DFT results

* MnCu$_{12}$Zn$_{3}$ (P4/mmm, tetragonal): r²SCAN formation energy -0.06 eV/atom
* C$_{13}$H$_{17}$BrCl$_{2}$N$_{2}$OPtS (P$\bar{1}$, triclinic): r2SCAN+rVV10 shifted to the HSE06 gap onset of direct absorption at 1 per μm 4.90 eV, calculated onset above band gap 0.16 eV, onset of direct absorption at 10 per μm 5.29 eV, direct absorption at 589 nm 0.00 per μm, efficiency of an ideal solar cell 0.5 μm thick by direct absorption 0.0 %
* La$_{8}$RuGa$_{2}$ (C2/m, monoclinic): r²SCAN interband ε2 (0.5 eV) 75, interband ε2 (0.75 eV) 53, interband ε2 (1 eV) 45, interband ε2 (1.25 eV) 38, interband ε2 (1.5 eV) 34, interband ε2 (2 eV) 26
* Pd8Zn2In (Immm): r²SCAN states at the Fermi level 0.44 per eV per atom
* Y$_{4}$GeSb$_{2}$As (P2/m, monoclinic): r2SCAN+rVV10 states at the Fermi level 0.33 per eV per atom
* MgZnGa5 (P4/mmm): r²SCAN nearest neighbours (Zn–Ga) 2.63 Å, nearest neighbours (Mg–Ga) 2.88 Å
* LiNbO3-type ZnSnO$_{3}$: r²SCAN electrons per atom (filled shells, O 2p) 5.1, band centre from the valence band top (filled shells, O 2p) -2.46 eV
* SrPdGe$_{3}$ (I4mm, tetragonal): r²SCAN field gradient Vzz (Sr) 1.43 ×10²¹ V/m², field gradient's asymmetry (Sr) 0.00, quadrupole coupling size (Sr) 10.6 MHz, highest NQR line (Sr) 1.76 MHz
* ordered ScGa$_{0.25}$Al$_{0.75}$ (R$\bar{3}$m, rhombohedral): r²SCAN mean interband ε2 from 800 to 2500 nm 21
* CaNi$_{2}$CuGa$_{4}$ (R$\bar{3}$m, rhombohedral): r²SCAN mean Bader charge (Ca) 1.38 e, mean Bader charge (Ni) -0.51 e, mean Bader charge (Cu) -0.10 e, mean Bader charge (Ga) -0.06 e
* ZrIrIn (Pnma, orthorhombic): r²SCAN resistivity times mean free path along worst axis 25.3 ×10⁻¹⁶ Ω m²
* W$_{2}$NiIr (Pmm2, orthorhombic): r²SCAN unscreened plasma energy of free electrons 5.32 eV, least unscreened plasma energy over polarisations 4.11 eV, lowest plasmon 15.17 eV, sunlight absorbed by an opaque piece 40 %, daylight through a 10 nm film 18 %, width of hyperbolic range 0.00 eV
* PaRuPH (P4/nmm): r²SCAN mean Bader basin volume (Pa) 18.6 Å³, mean Bader basin volume (Ru) 14.8 Å³, mean Bader basin volume (P) 15.9 Å³, mean Bader basin volume (H) 5.6 Å³
* LaZn$_{3}$ (Cmcm, orthorhombic): r²SCAN width of hyperbolic range 0.00 eV, mean interband ε2 from 800 to 2500 nm 39
* La$_{2}$Sc$_{3}$Si$_{4}$ (Pnma, orthorhombic): r²SCAN resistivity times mean free path along worst axis 50.8 ×10⁻¹⁶ Ω m²
* MgNiSi$_{2}$ (P2$_{1}$/m, monoclinic): r²SCAN formation energy -0.30 eV/atom
* Ba$_{2}$AlMoO$_{6}$ (I4/mmm, tetragonal): r2SCAN+U electron density of states mass 2.6 m_e, effective density of conduction states at 300 K 1e+20 per cm³, distance to the next conduction band of its spin 0.18 eV, hole mass 2.8 m_e, hole density of states mass 2.7 m_e, effective density of valence states at 300 K 1.1e+20 per cm³
* CaCu$_{2}$Zn$_{2}$ (I4/mmm, tetragonal): r²SCAN interband ε2 (3 eV) 3.7, interband ε2 (5 eV) 4.6
* ZrTiAgAu (P4mm, tetragonal): r²SCAN nearest neighbours (Ti–Ag) 2.81 Å, nearest neighbours (Zr–Au) 2.87 Å
* Cs$_{2}$Cu$_{2}$PuO$_{6}$ (C2/m, monoclinic): r2SCAN+U spin polarisation at Fermi level 100 %
* LiC$_{5}$H$_{3}$O$_{2}$N$_{4}$·2H$_{2}$O (P1, triclinic): r2SCAN + SOC valence spin splitting 0.00 meV, conduction spin splitting 0.00 meV
* BaZr(BO$_{3}$)$_{2}$ (R$\bar{3}$, rhombohedral): r²SCAN mean Bader charge (Ba) 1.69 e, mean Bader charge (Zr) 2.76 e, mean Bader charge (B) 2.42 e, mean Bader charge (O) -1.55 e
* MgP2O6 (C2/c): r²SCAN shear modulus 45.7 GPa, Young's modulus 112 GPa, Poisson ratio 0.22, density 2.86 g/cm³, hydrostatic bulk modulus 65.0 GPa, universal anisotropy index 0.52 [observed: MgP2O6 (amorphous): density 2.43 g/cm³ (melt-quenched glass)]
* CrW$_{2}$TeO$_{12}$ (P1, triclinic): r²SCAN shear modulus 72.9 GPa, Young's modulus 159 GPa, Poisson ratio 0.09, density 6.34 g/cm³, hydrostatic bulk modulus 57.2 GPa, universal anisotropy index 1.1